compound & symmetry & functional & shear modulus G [GPa] & E [GPa] \\
\hline
cubic LiPdBe4 & F-43m, No. 216 & r²SCAN & 80 & 195 \\